Calculated properties

r2SCAN+rVV10 run on normal-density SiO2 continuous random network generated by bond switching, one CO2 molecule, guest stationary in the most stable position of one cell, its centre 2.97 Å from the nearest atom of the empty glass, nearest guest–host pair C–O at 2.98 Å (remark: the glass is a bond-switching model) finished: 7th largest harmonic wavenumber of the guest species with the host immobilized = 50 cm⁻¹, 8th largest harmonic wavenumber of the guest species with the host immobilized = 50 cm⁻¹
r2SCAN+rVV10 run on porous methylated silica glass (SiCOH) containing two CH3 groups per three Si (modeled by Si27C18O45H54), one CH4 molecule, saddle point at one cell's diffusion bottleneck, centred 2.71 Å from the closest atom of the pristine glass, with a shortest contact of 2.41 Å (H–H) (remark: the glass is a bond-switching model; the gas only turns or shifts at the saddle; one of the path's saddles is unconfirmed, so the barrier may be too low; a lower path may be missing) finished: largest harmonic wavenumber of the guest species with the host immobilized = 3150 cm⁻¹, 2nd highest harmonic frequency of the guest (host atoms fixed) = 3140 cm⁻¹, 3rd highest harmonic vibrational wavenumber of the guest in the rigid glass = 3130 cm⁻¹, 4th largest harmonic wavenumber of the guest species with the host immobilized = 3020 cm⁻¹, 5th largest harmonic wavenumber of the guest species with the host immobilized = 1550 cm⁻¹, 6th largest harmonic wavenumber of the guest species with the host immobilized = 1550 cm⁻¹
r2SCAN+rVV10 run on carbon-doped oxide (SiCOH) with one CH3 for every three Si (amorphous Si30C10O55H30 model), one H2 molecule, at rest in the deepest energy well of a single cell, centered 2.37 Å from the closest atom of the undisturbed matrix, with a closest H–H contact of 2.55 Å (remark: the glass is a bond-switching model) finished: largest harmonic wavenumber of the guest species with the host immobilized = 4360 cm⁻¹, 2nd highest harmonic frequency of the guest (host atoms fixed) = 280 cm⁻¹, 3rd highest harmonic vibrational wavenumber of the guest in the rigid glass = 250 cm⁻¹, 4th largest harmonic wavenumber of the guest species with the host immobilized = 220 cm⁻¹, 5th largest harmonic wavenumber of the guest species with the host immobilized = 170 cm⁻¹, 6th largest harmonic wavenumber of the guest species with the host immobilized = 150 cm⁻¹